According to r²SCAN, La3Sc2Al3O12 (space group Ia-3d) has a mass per unit volume of 5.03 g cm⁻³, an E_compound − E_competing phases of 24 meV/atom and a cohesion energy of 6.89 eV atom⁻¹.